DFT results

A surface Pd atom (bonded to 9 Pd, and to Cl of the adsorbate; 0.1 Å above the adsorbate-free surface's top heavy atom; one of 3 alike) beside intact adsorbed HfCl4 on bare Pd(111) (coverage 0.95 per nm²) was studied in RPBE ΔSCF on r2SCAN+rVV10 geometries (remark: its lab check passed, but had no case like this), where its Pd 3d5/2 core-level binding energy (CLBE, Fermi-level reference, aligned to one measured peak) equals 335.11 eV and its ΔBE(Pd 3d5/2) vs. the substrate peak equals 0.03 eV.